DFT results

Compound, Space group, Case, Theory, Remark, Result
trigonal barium strontium iridium oxide (Ba₂Sr₂Ir₂O₉), P3̄m1, -, MACE-MPA-0 (machine-learned potential), doubtful: the cell and its end members may not have kept one structure, energy of mixing from Ba4Ir2O9 and Sr4Ir2O9 in the P-3m1 structure 29.84 meV/atom
rhombohedral rubidium lead bromide (Rb₄PbBr₆), R3̄c, "neutral Rb vacancy (V_Rb) (6-fold site), 44-atom cell", DFT-r2SCAN, -, calculated widest gap near the Fermi level 4.234 eV; calculated gap between filled and empty levels 0.000 eV
tetragonal intermetallic FeNi₆, I4/mmm, -, optB86b-vdW, -, density of states within about 0.4 eV of the Fermi level 1.351 states/eV per atom; spin polarisation near the Fermi level -53.25 %; largest spin moment on one atom 2.491 μB
trigonal intermetallic Fe₆Co₅Ni (101̄0), P3̄m1, 3.4 Å film, DFT-PBEsol, -, surface energy 2.81 J/m2
monoclinic scandium sulfide (Sc₅S₆), C2/m, "Mo atom occupying a Sc lattice site (Mo_Sc) (site 3 of 3), 1 in 15", DFT-PBEsol, -, substitution energy 3.97 eV
cubic RhPS, P2₁3, -, HSE06+BSE, -, median energy of the optical transitions 4.029 eV
Ni2B, I4/mcm, "Ag substituting for Ni, 1 in 16", HSE12s, -, density of states within about 0.4 eV of the Fermi level 0.344 states/eV per atom
orthorhombic intermetallic Ru₅Ir₆Co (001), Immm, 5.7 Å film, r2SCAN+rVV10, doubtful: it includes the strain energy of another functional's geometry, surface energy 3.72 J/m2